First-principles data

r2SCAN predicts that the Frank partial of vacancy type in BN (F-43m) (Burgers vector 1/3⟨111⟩, line along ⟨110⟩, fault plane (111), lowest core structure found, dipole array with cores 12 Å apart) (remark: not checked against measurements; the cell has little or no gap, so it may not be converged) has a minimum B-N bond length in the N core of 1.47 Å, a largest B–N bond distance at the N core of 1.82 Å and a length of the N-N bond at the N dislocation core of 1.47 Å.